Neutral antisite Zr on the Hf sublattice (Zr(Hf)) in ordered Hf0.5Zr0.5Se1.5Te0.5 (C2/m) (supercell size: 36 atoms, reference: pure elements) was studied in HSE06+D3(BJ) (remark: doubtful: it includes the strain energy of another functional's geometry), where its formation energy E_f equals -0.1 eV.

Neutral antisite Si on the C sublattice (Si(C)) in C1 Si6 Sn1 (P1) (supercell size: 32 atoms, reference: pure elements) was studied in LDA (remark: doubtful: it includes the strain energy of another functional's geometry), where its formation energy E_f equals -1.4 eV.

A neutral vacant Se site (Va(Se)) (site 5 of 5) in Cs2 P1 Se5 (P-1) (supercell size: 32 atoms, reference: pure elements) was studied in HSE06 (remark: doubtful: it includes the strain energy of another functional's geometry), where its formation energy E_f equals 0.4 eV.

A neutral vacant Se site (Va(Se)) in Al2 Ba1 Se2 Te2 (Cccm) (supercell size: 28 atoms, reference: pure elements) was studied in PBEsol, where its formation energy E_f equals 3.1 eV.

Neutral antisite Bi on the Au sublattice (Bi(Au)) in Au1 Bi1 Sr1 (F-43m) (supercell size: 24 atoms, reference: pure elements) was studied in GAM, where its formation energy E_f equals 1.7 eV.

A neutral vacant Ag site (Va(Ag)) in Ag1 Au5 (Amm2) (36-atom host supercell, Ag-rich regime) was studied in PBEsol, where its formation energy E_f equals 0.9 eV.

Within MACE-MPA-0 (machine-learned potential), a neutral vacant As site (Va(As)) in As1 B2 P1 (P-4m2) (supercell size: 32 atoms, reference: pure elements) is found to have a formation energy E_f of 3.2 eV.

A neutral Ge-on-Ru antisite (site 3 of 3) in Sc6Ru5Ge (Immm) (24-atom cell, from the pure elements) was studied in HSE06 (remark: doubtful: it includes the strain energy of another functional's geometry), where its formation energy E_f equals -0.7 eV.

Neutral Cu in an interstitial position (Cu(i)) in Ca1 Cl6 Cs1 Mn1 (C2) (supercell size: 27 atoms, reference: pure elements) was studied in r2SCAN, where its formation energy E_f equals -0.9 eV.

Within LDA, a neutral vacant Hg site (Va(Hg)) (site 5 of 5) in Hg5 Te6 Zn1 (P3m1) (supercell size: 48 atoms, reference: pure elements) (remark: doubtful: it includes the strain energy of another functional's geometry) is found to have a formation energy E_f of 1.8 eV.

Within r2SCAN+D3(BJ), a neutral Ag-on-Au antisite (next to 6 Ag, 4 Au and 2 Ga) in Au5Ag6Ga (C2/m) (36-atom cell, from the pure elements) is found to have a formation energy E_f of 0.0 eV.

Within optB88-vdW, neutral antisite Te on the S sublattice (Te(S)) (site 3 of 3) in a sheet of ordered HfS1.5Te0.5 (supercell size: 36 atoms, reference: pure elements) (remark: doubtful: it includes the strain energy of another functional's geometry) is found to have a formation energy E_f of 1.4 eV.

Within PET-OMat-S (machine-learned potential), neutral C in an interstitial position (C(i)) in manganese ditelluride (Cmcm) (24-atom host supercell, Mn-rich regime) (remark: doubtful: it includes the strain energy of another functional's geometry) is found to have a formation energy E_f of 2.7 eV.

Within HSE06, a neutral vacant O site (Va(O)) (site 3 of 3) in Hf1 Mg1 O6 Y2 (P2_1/c) (supercell size: 40 atoms, reference: pure elements) (remark: doubtful: it includes the strain energy of another functional's geometry) is found to have a formation energy E_f of 6.8 eV.

Within r2SCAN, a neutral Sn-on-Rh antisite (site 1 of 3) in Sr2Rh4AgSn3 (P-4m2) (30-atom cell, from the pure elements) is found to have a formation energy E_f of 1.7 eV.

A neutral vacant Se site (Va(Se)) (next to 1 Cu and 3 In) in Bi1 Cu1 In4 Se8 (R3m) (supercell size: 28 atoms, reference: pure elements) was studied in SevenNet-l3i5+D3(BJ) (machine-learned potential), where its formation energy E_f equals 1.7 eV.

Within MS0, neutral antisite Pd on the Te sublattice (Pd(Te)) in Pd6 Ta1 Te1 (P4/mmm) (supercell size: 32 atoms, reference: pure elements) (remark: doubtful: it includes the strain energy of another functional's geometry) is found to have a formation energy E_f of 0.6 eV.

Within r2SCAN+rVV10, a neutral Hf vacancy in Hf2TiNi4Si4 (Immm) (33-atom cell, from the pure elements) is found to have a formation energy E_f of 4.5 eV.

Within LDA, neutral Li in an interstitial position (Li(i)) in H2 Hf1 Se1 (R-3m) (supercell size: 32 atoms, reference: pure elements) (remark: doubtful: it includes the strain energy of another functional's geometry) is found to have a formation energy E_f of -1.5 eV.

A neutral vacant Cu site (Va(Cu)) in Cd2 Cu1 Ga1 S4 (Cm) (supercell size: 32 atoms, reference: pure elements) was studied in HSE06 (remark: doubtful: it includes the strain energy of another functional's geometry), where its formation energy E_f equals 1.8 eV.

Within r2SCAN, neutral antisite Sr on the Sb sublattice (Sr(Sb)) in Au4 Sb1 Sr1 (F-43m) (supercell size: 24 atoms, reference: pure elements) is found to have a formation energy E_f of -2.0 eV.

Within MACE-MPA-0 (machine-learned potential), a neutral Pd-on-Co antisite in Co3PdNi3 (R3) (28-atom cell, from the pure elements) is found to have a formation energy E_f of 0.1 eV.

Neutral antisite Sn on the Te sublattice (Sn(Te)) (next to 1 Ag, 2 In and 3 Sn) in Ag1 In1 Sn2 Te4 (P2/m) (supercell size: 32 atoms, reference: pure elements) was studied in MACE-MPA-0 (machine-learned potential), where its formation energy E_f equals 0.7 eV.

Within r2SCAN+D3(BJ), a neutral Te-on-Se antisite (site 1 of 5) in InGa7Te3Se5 (P3m1) (48-atom cell, from the pure elements) is found to have a formation energy E_f of 0.4 eV.

A neutral vacant O site (Va(O)) (site 8 of 10) in ordered Ta1.5Nb0.5O5 (P1) (supercell size: 28 atoms, reference: pure elements) was studied in PBEsol, where its formation energy E_f equals 6.2 eV.

Within HSE06, a neutral vacant Se site (Va(Se)) (site 6 of 10) in Nb4 Se10 W1 (Cm) (supercell size: 45 atoms, reference: pure elements) (remark: doubtful: it includes the strain energy of another functional's geometry) is found to have a formation energy E_f of 2.1 eV.

Within OFR2, a neutral O vacancy in La6In2NO (Fm-3m) (40-atom cell, from the pure elements) (remark: doubtful: it includes the strain energy of another functional's geometry) is found to have a formation energy E_f of 6.8 eV.

A neutral vacant O site (Va(O)) (site 2 of 3) in ordered Ba0.5Ca0.5HfO3 (Imm2) (supercell size: 30 atoms, reference: pure elements) was studied in r2SCAN+rVV10, where its formation energy E_f equals 7.1 eV.

Within OFR2, a neutral vacant Y site (Va(Y)) in In6 Y1 Zn1 (P4/mmm) (supercell size: 32 atoms, reference: pure elements) (remark: doubtful: it includes the strain energy of another functional's geometry) is found to have a formation energy E_f of 2.2 eV.

Within HSE06, neutral antisite C on the S sublattice (C(S)) in C3 N1 S3 Sc8 (R-3m) (supercell size: 30 atoms, reference: pure elements) (remark: doubtful: it includes the strain energy of another functional's geometry) is found to have a formation energy E_f of 4.1 eV.

Within SevenNet-l3i5 (machine-learned potential), a neutral vacant In site (Va(In)) (site 3 of 4) in Ag5 Au3 In4 (P3m1) (supercell size: 48 atoms, reference: pure elements) is found to have a formation energy E_f of 0.1 eV.

A neutral vacant Ga site (Va(Ga)) in ordered Zr2Ga0.5Al0.5 (P4/mcc) (supercell size: 24 atoms, reference: pure elements) was studied in r2SCAN+SOC, where its formation energy E_f equals 2.7 eV.